DFT results

| compound | space group | system | theory | distance between the film's outermost nuclei other than H [Å] | shortest distance between two atoms other than H [Å] |
|---|---|---|---|---|---|
| (010) GeSi surface | No. 11 | H-terminated 3.9 Å slab | DFT-HSE06 | 1.978 | 2.341 |